Computed values

SevenNet-l3i5 (machine-learned potential) predicts that V<sub>2</sub>MoC<sub>2</sub> (Cmc2<sub>1</sub>, orthorhombic) has a lowest optical phonon at the zone centre (negative if imaginary) of 57.90 cm⁻¹.
DFT (PBEsol) gives TaPd<sub>6</sub>Bi (P4/mmm, tetragonal) a lowest optical phonon at the zone centre (negative if imaginary) of 57.46 cm⁻¹.
MACE-MPA-0 (machine-learned potential) gives Ga<sub>5</sub>In<sub>2</sub>P<sub>4</sub>Sb<sub>3</sub> (R3m, rhombohedral) a lowest optical phonon at the zone centre (negative if imaginary) of 22.26 cm⁻¹.
PET-OMat-S (machine-learned potential) gives NbRu<sub>5</sub>Si<sub>4</sub> (P4/mmm, tetragonal) a lowest optical phonon at the zone centre (negative if imaginary) of 40.66 cm⁻¹.
MACE-MPA-0 (machine-learned potential) gives Ba4AsBr5 (Immm) a lowest optical phonon at the zone centre (negative if imaginary) of 30.28 cm⁻¹.
rVV10 predicts that C6H5IN2 (P-1) has a lowest optical phonon at the zone centre (negative if imaginary) of 29.97 cm⁻¹.
DFT (PBEsol) predicts that ordered Y<sub>2</sub>Te<sub>0.75</sub>Se<sub>0.25</sub> (Amm2, orthorhombic) has a lowest optical phonon at the zone centre (negative if imaginary) of 35.89 cm⁻¹.
MACE-MPA-0 (machine-learned potential) predicts that HgIn4Bi4Te (R3m) has a lowest optical phonon at the zone centre (negative if imaginary) of 17.71 cm⁻¹.
DFT (PBEsol) gives LiScNbCoCu<sub>2</sub>Al<sub>3</sub> (Pm, monoclinic) a lowest optical phonon at the zone centre (negative if imaginary) of 112.3 cm⁻¹.
r2SCAN meta-GGA predicts that Pd<sub>2</sub>CuSn (P4/mmm, tetragonal) (lattice fixed to that of Pd<sub>2</sub>AgSn) has a lowest optical phonon at the zone centre (negative if imaginary) of 48.97 cm⁻¹.
rVV10 predicts that SnPt2S3Se3 (P3m1) has a lowest optical phonon at the zone centre (negative if imaginary) of 23.45 cm⁻¹.
r2SCAN+D3(BJ) predicts that CO2-III (Cmce) (+1.5% biaxial strain in the (010) plane) has a lowest optical phonon at the zone centre (negative if imaginary) of 53.87 cm⁻¹.
MACE-MPA-0 (machine-learned potential) predicts that Cr<sub>7</sub>Si (Pm-3, cubic) has a lowest optical phonon at the zone centre (negative if imaginary) of 158.8 cm⁻¹.
PET-OMat-S (machine-learned potential) gives Hf<sub>6</sub>NiGa<sub>2</sub> (P-62m, hexagonal) a lowest optical phonon at the zone centre (negative if imaginary) of 67.47 cm⁻¹.
DFT (PBEsol) gives Ca<sub>2</sub>PdGa<sub>3</sub>Al<sub>4</sub> (P-4m2, tetragonal) a lowest optical phonon at the zone centre (negative if imaginary) of 54.05 cm⁻¹.
PET-OMat-S (machine-learned potential) gives FeMgIn<sub>3</sub> (Pm-3m, cubic) (remark: not the ground state) a lowest optical phonon at the zone centre (negative if imaginary) of 29.62 cm⁻¹.
PET-OMat-S+D3(BJ) (machine-learned potential) gives Bi<sub>2</sub>S<sub>2</sub>Se (R-3m, rhombohedral) a lowest optical phonon at the zone centre (negative if imaginary) of 42.12 cm⁻¹.
PET-OMat-S (machine-learned potential) predicts that ordered In<sub>0.2</sub>Ga<sub>0.8</sub>As<sub>0.6</sub>P<sub>0.4</sub> (R3m, rhombohedral) has a lowest optical phonon at the zone centre (negative if imaginary) of 37.59 cm⁻¹.
MACE-MPA-0 (machine-learned potential) predicts that ordered Ba<sub>2</sub>SiN<sub>2</sub>BrI<sub>0.5</sub>Cl<sub>0.5</sub> (P1, triclinic) has a lowest optical phonon at the zone centre (negative if imaginary) of 40.31 cm⁻¹.
Stillinger-Weber (force field) gives Hg5ZnS4Te2 (P3m1) a lowest optical phonon at the zone centre (negative if imaginary) of 22.72 cm⁻¹.
DFT (PBEsol) gives NbZn<sub>2</sub> (I4/mmm, tetragonal) a lowest optical phonon at the zone centre (negative if imaginary) of 156.3 cm⁻¹.
EAM (force field) predicts that Ti<sub>4</sub>PdCu (I422, tetragonal) has a lowest optical phonon at the zone centre (negative if imaginary) of 63.17 cm⁻¹.
PET-OMat-S (machine-learned potential) predicts that Co4MgIn3 (P4/mmm) has a lowest optical phonon at the zone centre (negative if imaginary) of 73.66 cm⁻¹.
PET-OMat-S (machine-learned potential) predicts that LuHfN<sub>2</sub> (R-3m, rhombohedral) has a lowest optical phonon at the zone centre (negative if imaginary) of 113.7 cm⁻¹.
PET-OMat-S (machine-learned potential) predicts that RuRhNi<sub>3</sub>Al<sub>5</sub> (P4mm, tetragonal) has a lowest optical phonon at the zone centre (negative if imaginary) of 87.78 cm⁻¹.
MACE-MPA-0 (machine-learned potential) gives CsCoBr<sub>3</sub> (P6<sub>3</sub>/mmc, hexagonal) a lowest optical phonon at the zone centre (negative if imaginary) of 31.06 cm⁻¹.
SevenNet-0 (machine-learned potential) predicts that Zn2UGe2 (I4/mmm) has a lowest optical phonon at the zone centre (negative if imaginary) of 36.88 cm⁻¹.
rVV10 gives C<sub>4</sub>H<sub>3</sub>IN<sub>2</sub> (Pnma, orthorhombic) a lowest optical phonon at the zone centre (negative if imaginary) of 24.13 cm⁻¹.
MACE-MPA-0 (machine-learned potential) gives Ti<sub>13</sub>Fe<sub>3</sub> (Amm2, orthorhombic) a lowest optical phonon at the zone centre (negative if imaginary) of 79.17 cm⁻¹.
EAM (force field) gives Zr<sub>5</sub>Ta (P-62m, hexagonal) a lowest optical phonon at the zone centre (negative if imaginary) of 72.97 cm⁻¹.
SevenNet-l3i5 (machine-learned potential) predicts that Au<sub>3</sub>Sn<sub>4</sub> (R-3m, rhombohedral) has a lowest optical phonon at the zone centre (negative if imaginary) of 25.71 cm⁻¹.
MACE-MPA-0 (machine-learned potential) predicts that UPt<sub>2</sub>P<sub>2</sub> (P4/nmm, tetragonal) has a lowest optical phonon at the zone centre (negative if imaginary) of -45.16 cm⁻¹.